DFT results

PBEsol gives a neutral Ge vacancy (next to 3 Ge and 1 Si) in Ge2Si in P-3m1 (24-atom cell) (remark: doubtful: the moment doesn't fit the electron count, so bands are partly filled on this k-mesh) a total spin moment m_s of the cell of 0.531 μB and a maximum local spin moment of 0.118 μB.
HLE16 predicts that a P dopant on a Zn site in monoclinic ZnWO4 (substitution level 1/8) has a total spin moment m_s of the cell of 1.002 μB and a maximum local spin moment of 0.911 μB.
PBEsol predicts that Pb substituting for Cu in Cu2CoSnSe4 in I-42m (1 in 8) (remark: doubtful) has a total spin moment m_s of the cell of 0.000 μB and a maximum local spin moment of 1.714 μB.
r²SCAN gives a neutral native Mn interstitial in FrMnBr3 in No. 194 (30 atoms/cell) (remark: not the ground state) a total spin moment m_s of the cell of 33 μB and a maximum local spin moment of 4.572 μB.